DFT results

dielectric-dependent range-separated hybrid r2SCAN predicts that freestanding monolayer h-BN with O substituted at the N site has a thermodynamically stable charge state with the Fermi level at mid-gap of 1 e, an upper end of the range of stable charges of 1 e and a lower limit of the stable charge-state range of 0.00 e. BEEF-vdW on rescaled rev-vdW-DF2 geometries predicts that B in place of one Si atom 5.1 Å below the Si-terminated C49-TiSi2(021) surface (axes a < c < b) (remark: the same calculation in rev-vdW-DF2 missed its lab check on pure metals; the real surface would probably be partly covered by its own adatoms) has a substitution energy E_sub with BH3 gas minus 3/2 H2 as the B reservoir and solid Si as the Si reservoir of 0.43 eV. B2GP-PLYP-D3(BJ)//ωB97X-D3(BJ) predicts that the gas-phase dissociation Mo(NtBu)2(NH2) → Mo(NtBu)2 + NH2 (remark: not checked against measurements; a ground state's spin is unsure) has a ΔE_diss(0 K) of 4.15 eV. ωB97M-V//ωB97X-D3(BJ) predicts that the gas-phase electron-impact dissociative ionization e + GeClBr → GeBr⁺ + Cl + 2e (remark: not checked against measurements) has a 0 K thermochemical limit for the reaction of 11.28 eV.